SrZnSO$_5$ (C2/c) / r²SCAN / energy of formation -1.59 eV/atom
LaCuSe$_2$ (R-3m) / PET-MAD-S 1.6 (machine-learned potential) / energy of formation -1.33 eV/atom
Si$_3$GeSn$_2$ (P3m1) / HSE / energy of formation 0.13 eV/atom
NiMgGe (P4/nmm) / MACE-MPA-0 (machine-learned potential) / energy of formation -0.35 eV/atom
CsRbPtH$_2$ (R3m) / r2SCAN+rVV10 / energy of formation -0.36 eV/atom
Rh$_3$Pt (I4/mmm) / rev-vdW-DF2 / energy of formation -0.03 eV/atom
HfZr2RuN4 (I4/mmm) / RPA@r2SCAN / energy of formation -1.26 eV/atom
ScNaSSe (R3m) / HSE / energy of formation -1.78 eV/atom
Ba$_2$H$_2$BrCl$_3$ (Pm) / r²SCAN / energy of formation -2.15 eV/atom
MgPt$_6$Zn (Fm-3m) / GGA-PBEsol / energy of formation -0.44 eV/atom
Mg$_3$O$_2$Se (Cc) / LDA (remark: doubtful: it includes the strain energy of another functional's geometry) / energy of formation -2.23 eV/atom
ZrTi$_2$SSe$_5$ (P3m1) / HSE06+D3(BJ) / energy of formation -1.39 eV/atom
InAl$_3$P$_2$Sb$_2$ (P3m1) / HSE / energy of formation -0.35 eV/atom
NbWSi$_2$C$_4$ (P3m1) / BLYP / energy of formation 0.00 eV/atom
ZnHgIn$_2$F$_{10}$ (P-1) / SevenNet-0 (machine-learned potential) / energy of formation -2.15 eV/atom
LiCd$_2$InSe$_4$ (I-42m) / GGA-PBEsol / energy of formation -0.71 eV/atom
CsLiCdO$_2$ (C2/m) / r2SCAN+D3(BJ)-ATM (remark: doubtful: it includes the strain energy of another functional's geometry) / energy of formation -1.50 eV/atom
NaBaHgBi (F-43m) / WC / energy of formation -0.64 eV/atom
Hf$_2$SnN MAX phase (P6$_3$/mmc) / GGA-PBEsol / energy of formation -1.15 eV/atom
Ta$_2$Co$_3$Ru$_3$ (Fmmm) / r2SCAN+rVV10 (remark: doubtful: it includes the strain energy of another functional's geometry) / energy of formation -0.11 eV/atom
Hf3WCN3 (#38) / r²SCAN / energy of formation -1.29 eV/atom
Al$_2$P$_2$Se$_5$S (Cm) / rVV10 / energy of formation -0.35 eV/atom
Li$_4$AgCl$_5$ (R3m) / r2SCAN+D3(BJ) (remark: doubtful: it includes the strain energy of another functional's geometry) / energy of formation -1.80 eV/atom
MgZn$_3$Si$_4$As$_8$ (P1) / LDA (remark: doubtful: it includes the strain energy of another functional's geometry) / energy of formation -0.18 eV/atom